Calculated properties

| Crystal | System | Functional | Remark | Result |
|---|---|---|---|---|
| vacuum-separated HfO₂ (1̄01) slab containing 8 cation layers and constructed from the monoclinic structure (space group P21/c) | 35 Å² surface cell, 3 × (one O swapped for 2 F) on each of the top and bottom faces | r2SCAN+rVV10 | not checked against measurements | average cation Bader charge in cation layer 1 from the surface (averaged over both surfaces) 2.73 e; average cation Bader charge in cation layer 2 from the surface (averaged over both surfaces) 2.69 e; average cation Bader charge in cation layer 3 from the surface (averaged over both surfaces) 2.66 e; average cation Bader charge in cation layer 4 from the surface (averaged over both surfaces) 2.65 e |
| free-standing ZrO₂ slab (parent phase: tetragonal P42/nmc, orientation: (101), cation layers: 5) | indexed with a = 3.6 Å, b = 3.6 Å, c = 5.2 Å, slab cell relaxed in plane, per-area values normalized to the as-cut area, no adsorbates | r2SCAN+rVV10 | not checked against measurements | average cation Bader charge in cation layer 1 from the surface (averaged over both surfaces) 2.68 e; average cation Bader charge in cation layer 2 from the surface (averaged over both surfaces) 2.70 e; average cation Bader charge in cation layer 3 from the surface (averaged over both surfaces) 2.69 e |
| unsupported (111) nanosheet comprising 4 cationic layers of orthorhombic Pca21-Hf₀.₅Zr₀.₅O₂ | [001] polar axis, Hf and Zr on alternating atomic planes, adsorption of 4 H₂O per face plus transfer of 1 H⁺ from the positive to the negative face in each 45 Å² cell | r2SCAN+rVV10 | not checked against measurements | mean cation Bader charge Q_B in cation layer 1 from the positively polarised surface 2.68 e; mean cation Bader charge Q_B in cation layer 2 from the positively polarised surface 2.68 e; mean cation Bader charge Q_B in cation layer 3 from the positively polarised surface 2.67 e; mean cation Bader charge Q_B in cation layer 4 from the positively polarised surface 2.67 e |
| freestanding (001)-oriented film of θ-phase Al₂O₃ (C2/m, 2 cation layers thick) | pristine surface, indexed using lattice parameters 11.8, 2.9 and 5.6 Å | r2SCAN+rVV10 | not checked against measurements; the film left that phase as it relaxed, and what it became depends on the search | average cation Bader charge in cation layer 1 from the surface (averaged over both surfaces) 2.49 e |